Simulation summary

Calculations on an Al substitutional on Ni in hexagonal Ni$_{3}$N (1/18 substitution) with BEEF-vdW yield an electronic DOS in a window of about ±0.4 eV centered on the Fermi energy of 0.596 states/eV per atom. Calculations on Sc$_{2}$Ir$_{3}$Rh$_{3}$B$_{4}$ (P2/m) with HSE06 yield an electronic DOS in a window of about ±0.4 eV centered on the Fermi energy of 0.268 states/eV per atom. With PBEsol, we obtain for a neutral vacancy on the Zn sublattice in LaAgZn$_{2}$ (Fm$\bar{3}$m) (supercell of 32 atoms) an electronic DOS in a window of about ±0.4 eV centered on the Fermi energy of 0.519 states/eV per atom. Calculations on Sc$_{2}$SbBi (Pbcm) with HSE06 yield an electronic DOS in a window of about ±0.4 eV centered on the Fermi energy of 0.152 states/eV per atom. Calculations on Hf$_{2}$Zr$_{4}$AgAu (P4/mmm) with SCAN+rVV10 yield an electronic DOS in a window of about ±0.4 eV centered on the Fermi energy of 0.833 states/eV per atom. With vdW-DF3-opt1, we obtain for an Ir substitutional on Ge (10-fold site) in Nb$_{5}$Ge$_{3}$ (Fmmm) (1/12 substitution) an electronic DOS in a window of about ±0.4 eV centered on the Fermi energy of 0.493 states/eV per atom. With PBEsol, we obtain for an Al substitutional on Ge in IrRhGe$_{4}$ (Fddd) (1/16 substitution) an electronic DOS in a window of about ±0.4 eV centered on the Fermi energy of 0.431 states/eV per atom. Calculations on a Fe substitutional on Co in HfCo$_{6}$Si$_{6}$ (P6/mmm) (16.7% Fe substitution) with r²SCAN yield an electronic DOS in a window of about ±0.4 eV centered on the Fermi energy of 0.542 states/eV per atom, a spin polarization near E$_{F}$ of -11.73 %, a total magnetic moment per cell of 2.08 μ_B and a max. atomic spin moment m$_{s}$ of 1.586 μ_B. With HSE06, we obtain for Ti$_{2}$RhPtCu$_{2}$Al$_{2}$ (P$\bar{4}$m2) an electronic DOS in a window of about ±0.4 eV centered on the Fermi energy of 0.439 states/eV per atom. Calculations on a Ni substitutional on Au (4-fold site) in InAu$_{7}$Ge$_{2}$ (I4/mmm) (7.14% Ni substitution) with r²SCAN yield an electronic DOS in a window of about ±0.4 eV centered on the Fermi energy of 0.369 states/eV per atom. Calculations on In substituting for Ge in BaPdGeSi2 (I4mm) (1 in 5) with r²SCAN yield an electronic DOS in a window of about ±0.4 eV centered on the Fermi energy of 0.327 states/eV per atom. Calculations on a vanadium substitutional on Nb (next to 6 Mo, 6 Nb and 2 W) in Nb$_{5}$W$_{2}$Mo$_{5}$ (C2/m) (1/15 substitution) with r²SCAN yield an electronic DOS in a window of about ±0.4 eV centered on the Fermi energy of 0.597 states/eV per atom. Calculations on a neutral vacancy on the In sublattice (site 1 of 3) in In$_{4}$HgSe$_{3}$ (Pmn2$_{1}$) (supercell of 32 atoms) with PBEsol yield an electronic DOS in a window of about ±0.4 eV centered on the Fermi energy of 0.254 states/eV per atom. With r2SCAN+D3(BJ)-ATM, we obtain for α-NbPd$_{3}$ an electronic DOS in a window of about ±0.4 eV centered on the Fermi energy of 0.472 states/eV per atom. With r²SCAN, we obtain for Pt4Ni3PdAu4Ga4 (I4mm) an electronic DOS in a window of about ±0.4 eV centered on the Fermi energy of 0.336 states/eV per atom and an enthalpy of mixing ΔH$_{mix}$ from the P4mm end members PtPdAuGa and PtNiAuGa of 11.45 meV/atom. Calculations on a Si substitutional on Al (next to 8 Al, 1 Mo, 1 Ti and 2 W) in TiWMoAl$_{9}$ (Fmm2) (1/27 substitution) with GAM yield an electronic DOS in a window of about ±0.4 eV centered on the Fermi energy of 0.403 states/eV per atom.